Simulation summary

Crystal & Space group & Case & Functional & Remark & Result \\
\hline
RhSi & Pnma & dissolved Co, element-rich limits at μ_i = μ_i(pure element) or where a vacancy formation energy reaches zero, other compounds neglected & r2SCAN & this method missed its lab check & equilibrium activation energy for diffusion by the Si vacancy mechanism, relative to its most stable site (Rh-rich limit) 1.87 eV; equilibrium activation energy for diffusion by the Si vacancy mechanism, relative to its most stable site (Si-rich limit) 6.94 eV \\
SiTi & Pnma & dissolved Li, element-rich limits at μ_i = μ_i(pure element) or where a vacancy formation energy reaches zero, other compounds neglected & RPBE on r²SCAN geometries & the same calculation in r2SCAN missed its lab check & equilibrium activation energy for diffusion by the Si vacancy mechanism, relative to its most stable site (Ti-rich limit) 3.43 eV; equilibrium activation energy for diffusion by the Si vacancy mechanism, relative to its most stable site (Si-rich limit) 6.44 eV \\
Si2Zr & Cmcm & dissolved Ir, element-rich limits at μ_i = μ_i(pure element) or where a vacancy formation energy reaches zero, other compounds neglected & PBEsol on r²SCAN geometries & the same calculation in r2SCAN missed its lab check & equilibrium activation energy for diffusion by the Si vacancy mechanism, relative to its most stable site (Zr-rich limit) 1.88 eV; equilibrium activation energy for diffusion by the Si vacancy mechanism, relative to its most stable site (Si-rich limit) 3.89 eV \\
CoSi2 & Fm-3m & dissolved K, element-rich limits at μ_i = μ_i(pure element) or where a vacancy formation energy reaches zero, other compounds neglected & PBEsol on r²SCAN geometries & the same calculation in r2SCAN missed its lab check; this route is in doubt & equilibrium activation energy for diffusion by the Si vacancy mechanism, relative to its most stable site (Co-rich limit) 1.25 eV; equilibrium activation energy for diffusion by the Si vacancy mechanism, relative to its most stable site (Si-rich limit) 3.03 eV \\
IrSi & Pnma & dissolved Sb, element-rich limits at μ_i = μ_i(pure element) or where a vacancy formation energy reaches zero, other compounds neglected & PBEsol on r²SCAN geometries & the same calculation in r2SCAN missed its lab check; this route is in doubt & equilibrium activation energy for diffusion by the Si vacancy mechanism, relative to its most stable site (Ir-rich limit) 3.28 eV; equilibrium activation energy for diffusion by the Si vacancy mechanism, relative to its most stable site (Si-rich limit) 4.74 eV \\
Si2Ta & P6_222 & dissolved Bi, element-rich limits at μ_i = μ_i(pure element) or where a vacancy formation energy reaches zero, other compounds neglected & PBEsol on r²SCAN geometries & the same calculation in r2SCAN missed its lab check & equilibrium activation energy for diffusion by the Si vacancy mechanism, relative to its most stable site (Ta-rich limit) 1.97 eV; equilibrium activation energy for diffusion by the Si vacancy mechanism, relative to its most stable site (Si-rich limit) 2.84 eV \\